Within r²SCAN, ordered Ga1.5Al1.5BAs4 in No. 160 is found to have a heat of formation of -0.3 eV per atom. ScGa5N6 in No. 8 was studied in TM (remark: doubtful: the cell isn't fully relaxed), where its me* equals 0.20 m_e. Within r²SCAN, Nb2Cu in No. 11 (in the unit cell of V2Cu) is found to have a density of states N(E) averaged over approximately EF ± 0.2 eV of 0.501 states/eV per atom. Within optB88-vdW, ZrPt2SSe5 in No. 156 (remark: without LO-TO splitting) is found to have an ω_max(Γ) of 303 cm⁻¹. KLuIn2Br6 in No. 146 was studied in HISS+SOC, where its theoretical VBM–CBM gap equals 4.5 eV. Within GGA-PBEsol, In3N2As in No. 8 is found to have a theoretical VBM–CBM gap of 0.0 eV. Hf2GaC in No. 166 was studied in r2SCAN+rVV10, where its cell volume per atom equals 16 A^3/atom. Cs2TiSe3 in No. 63 (+2% biaxial strain in (010), no Poisson relaxation) was studied in GGA-PBEsol, where its frequency of the lowest Γ-point optical mode (negative values denote imaginary frequencies) equals 31.19 cm⁻¹. Zr3Ta3SiAs2 in No. 189 was studied in GGA-PBEsol (remark: without LO-TO splitting), where its ω_max(Γ) equals 449 cm⁻¹. Within GGA-PBEsol, BaZn2GaSn in No. 107 is found to have a density of states N(E) averaged over approximately EF ± 0.2 eV of 0.325 states/eV per atom, a GH of 28.75 GPa, a VRH Young's modulus of 73.05 GPa, an elastic stiffness constant C11 of 94.78 GPa, an elastic stiffness constant C12 of 25.74 GPa and an elastic stiffness constant C13 of 38.25 GPa. Hf3InB in No. 221 was studied in HSE06, where its density of states N(E) averaged over approximately EF ± 0.2 eV equals 0.379 states/eV per atom, its GH equals 100.7 GPa, its VRH Young's modulus equals 240.8 GPa, its elastic stiffness constant C11 equals 304.7 GPa, its elastic stiffness constant C12 equals 45.80 GPa and its elastic stiffness constant C44 equals 85.00 GPa. Zn3Al in No. 12 (-2% (010) biaxial strain) was studied in optB88-vdW (remark: doubtful: the k-mesh, or the interpolation on it, may be too coarse), where its cell volume per atom equals 15 A^3/atom.